Computed values

hydroxylated monoclinic ZrO₂(1̄11) with 4.5 bridging OH nm⁻², reaction O-[C3H9Si]* + MoO2Cl2 → O-MoO2Cl* + [C3H9Si]Cl at a full inhibitor layer of (dimethylamino)trimethylsilane (bound by SiMe3(NMe2) + H* → SiC3H9* + C2H7N; 3.0 per nm²), cell footprint 1.33 nm², gas pressure set to 10 Pa by transition-state theory on r²SCAN+rVV10 (remark: not checked against measurements; from a constrained structure, not a true saddle; the top may be a constrained point on the way into the layer; with estimated vibrations) => E_a(from adsorbed state, 400 °C) in the Arrhenius rate law 0.88 eV, log₁₀ of the Arrhenius prefactor for the surface reaction starting from the adsorbed state, in s⁻¹, at 400 °C 11.0, log10 k_fwd (k_fwd in s⁻¹, adsorbed reactant) at 400 °C 4.4, log10(k_−1/s⁻¹) for the reverse step at 400 °C 0.2, decadic logarithm of the reaction probability per incident molecule at 400 °C -11.0
amorphous mixed oxide of indium, gallium and zinc in the atomic proportions 4:1:1, O atom (bonded to 2 In and 1 Ga; 2.72 Å from the defect) at interstitial H (charge -1; as H on metal; nearest metals In at 1.8 Å, In at 1.9 Å, Zn at 3.1 Å, In at 3.3 Å and Ga at 3.3 Å) by r2SCAN (remark: such values missed their lab check; a learned potential made the glass; usually not the lowest form at this charge) => C_Q (e²qQ/h) of ¹⁷O 3.69 MHz, quadrupolar asymmetry 0.33